Crystal & System & Method & Remark & ⁶⁷Zn quadrupole coupling C_Q (eQV_zz/h) [MHz] \\
\hline
amorphous In-Zn mixed oxide with a molar In-to-Zn ratio of 2:1 & Zn atom (bonded to 4 O at 1.94 to 2.08 Å), quenched structure 4, no defects & LAK on r2SCAN geometries & such values missed their lab check; a learned potential made the glass; the sign means little, as η is near 1 & 18.6 \\